First-principles data

According to r²SCAN, hexagonal PrCuPb (P63/mmc, no. 194) has a formation energy of -0.49 eV/atom.

At the r²SCAN level, Sc4MgC2Te (P-6m2) shows a formation energy of -0.70 eV/atom.

According to r²SCAN, tetragonal Y2MgZrN (P4/mmm, no. 123) has a formation energy of -0.78 eV/atom.

According to r²SCAN, MoPt3 (P4/mmm) has a formation energy of -0.28 eV/atom.

According to r²SCAN+rVV10, orthorhombic C3H6Cl4N3O2P3 (Cmc21, no. 36) has a formation energy of -0.62 eV/atom.

At the r²SCAN level, monoclinic La2InN3 (C2/c, no. 15) shows a formation energy of -1.01 eV/atom.

At the r²SCAN+rVV10 level, rhombohedral KTlAl2I8 (R-3, no. 148) shows a formation energy of -0.92 eV/atom.

At the r²SCAN level, orthorhombic NbV2Mo (Pmma, no. 51) shows a formation energy of -0.04 eV/atom.

At the r²SCAN+rVV10 level, C2H6CsNO4S2 (P21/c) shows a formation energy of -0.74 eV/atom.

According to r²SCAN, rhombohedral TlSr3RhO6 (R-3c, no. 167) has a formation energy of -2.16 eV/atom.

At the r²SCAN level, hexagonal BaPd2Si (P63/mmc, no. 194) shows a formation energy of -0.70 eV/atom.

At the r²SCAN level, orthorhombic Ho2Co2Al (Immm, no. 71) shows a formation energy of -0.32 eV/atom.

According to r²SCAN+rVV10, C10H10Br2Cl4CuN2 (C2/c) has a formation energy of -0.20 eV/atom.

At the r²SCAN level, tetragonal ordered LiMg1.5Cd0.5Au (P-4m2, no. 115) shows a formation energy of -0.47 eV/atom.

According to r²SCAN+U+rVV10, monoclinic CsSrMnBr5 (C2/c, no. 15) has a formation energy of -1.84 eV/atom.

At the r²SCAN+rVV10 level, rhombohedral Cs3Sc3ZrTe8 (R-3m, no. 166) shows a formation energy of -1.40 eV/atom.

At the r²SCAN level, TiNiIrAl (F-43m) shows a formation energy of -0.88 eV/atom.

At the r²SCAN level, tetragonal La3Cu2 (I4/mmm, no. 139) shows a formation energy of -0.09 eV/atom.

At the r²SCAN level, rhombohedral Na3Cu3P2 (R-3m, no. 166) shows a formation energy of -0.41 eV/atom.

At the r²SCAN level, rhombohedral CaBi2ScO6 (R3, no. 146) shows a formation energy of -2.21 eV/atom.

According to r²SCAN+rVV10, Rb2PtI2Cl4 (I4/mmm) has a formation energy of -1.32 eV/atom.

According to r²SCAN, orthorhombic MnFe3 (Pmm2, no. 25) has a formation energy of 0.16 eV/atom.

According to r²SCAN, rhombohedral CuZrNS (R-3m, no. 166) has a formation energy of -1.28 eV/atom.

According to r²SCAN+rVV10, monoclinic C5HN7 (P21/c, no. 14) has a formation energy of 0.38 eV/atom.